Calculated properties

With r2SCAN meta-GGA, we obtain for Mn on Al's site in CuAu-ordered GaAlAs2 [P-4m2] (an ordered alloy) a distance from the Mn atom to its nearest neighbour, As (charge +1) of 2.43 Å, a displacement of the Mn atom from the lattice site (charge +1) of 0.03 Å, a distance from the Mn atom to its nearest neighbour, As (charge 0) of 2.47 Å, a displacement of the Mn atom from the lattice site (charge 0) of 0.01 Å, a distance from the Mn atom to its nearest neighbour, As (charge -1) of 2.49 Å and a displacement of the Mn atom from the lattice site (charge -1) of 0.01 Å.